Within r²SCAN, orthorhombic Ca₂NbWN₅ (#36) is found to have an E_hull of 41 meV atom⁻¹, an E_coh per atom of 5.84 eV atom⁻¹, a mass density of 5.79 g/cm^3 and a formation energy with SOC of -1.112 eV atom⁻¹. KZn2TlSb2 (P-3m1) was studied in r2SCAN+rVV10, where its E_hull equals 17 meV atom⁻¹, its E_coh per atom equals 2.30 eV atom⁻¹, its mass density equals 5.77 g/cm^3 and its formation energy with SOC equals -0.248 eV atom⁻¹. Within r²SCAN, Nb2Ru (P-3m1) is found to have a Bader partial charge averaged over Nb sites of 0.67 e and a Bader partial charge averaged over Ru sites of -1.33 e. monoclinic CsBiSiS₄ (#14) was studied in r2SCAN+rVV10, where its shear modulus equals 12.0 GPa, its elastic modulus equals 30.2 GPa, its Poisson's ratio (μ) equals 0.26, its mass density equals 4.24 g/cm^3, its bulk modulus equals 20.3 GPa and its elastic anisotropy (universal index) equals 1.5. Measurements on CsBiSiS4 (P21/c) find a density of 4.225 g/cm³ (monoclinic, 153 K, from X-ray cell). Within r2SCAN+rVV10, monoclinic Ag₂PtI₅ (#8) is found to have a Bader partial charge averaged over Ag sites of 0.37 e, a Bader partial charge averaged over Pt sites of 0.06 e and a Bader partial charge averaged over I sites of -0.16 e. tetragonal ordered In₀.₁₈₇₅Ga₀.₇₅Al₀.₀₆₂₅ (#123) was studied in r²SCAN, where its E_form equals 0.12 eV atom⁻¹. Within r²SCAN, rhombohedral SrRh₂Ga (#166) (remark: metallic, and in good metals electrons carry most of the heat) is found to have a K/G of 2.61, a longitudinal acoustic velocity of 4.52 km/s, a vt of 2.28 km/s, an average elastic wave velocity vm of 2.55 km/s, a ΘD of 288 K and a minimum lattice thermal conductivity of 0.73 W/m-K. orthorhombic HfMn₆Co₆ (#71) was studied in r²SCAN, where its total DOS at the Fermi energy calculated with SOC equals 0.63 per eV per atom and its cohesive energy per atom with spin-orbit coupling (SOC) equals 4.17 eV atom⁻¹. Within r2SCAN+rVV10, K3Ce2PrS6 (C2/m) is found to have a mh* along b of 37 m_e and an a-axis hole effective mass of 37 m_e. tetragonal CeBiOS₂ (#129) was studied in r2SCAN+rVV10, where its n(Bi 6p) per atom summed over filled states equals 1.9, its occupied Bi 6p band center relative to the Fermi level equals -4.66 eV, its n(O 2p) per atom summed over filled states equals 4.7, its occupied O 2p band center relative to the Fermi level equals -4.34 eV, its n(S 3p) per atom summed over filled states equals 4.6 and its occupied S 3p band center relative to the Fermi level equals -3.53 eV. Within r2SCAN+rVV10, monoclinic Tl₂NpO₂Cl₄ (#12) is found to have a magnetic moment at the Np site of 0.81 μ_B and a magnetic moment at the O site of -0.04 μ_B. cubic Cs₂NaPrF₆ (#225) was studied in HSE06 (remark: 4f levels left out), where its calculated band gap Eg equals 8.87 eV. Within r²SCAN, monoclinic SrPdSi (#14) is found to have a perceptual lightness L* of 77, a CIE 1976 a* coordinate of -1, a CIELAB b* of 6 and a C* value in CIELAB color space of 6. Within r²SCAN, monoclinic Ba₃Ag₂Sn₂ (#12) is found to have a bare plasma frequency ωpl of 2.33 eV, a Fermi velocity vF (rms) of 3.54 ×10⁵ m/s, a ρ0λ product of 35.4 ×10⁻¹⁶ Ω m², a minimum plasma frequency of 1.20 eV, a maximum plasma frequency of 3.17 eV and a ρ0λ along the best axis of 20.9 ×10⁻¹⁶ Ω m². Within r²SCAN, monoclinic PbSnV₂O₈ (#12) is found to have a valence-band separation Ev1 − Ev2 of 0.27 eV. rhombohedral Ca₃Pb(CO₃)₄ (#155) was studied in HSE06, where its calculated band gap Eg equals 5.85 eV.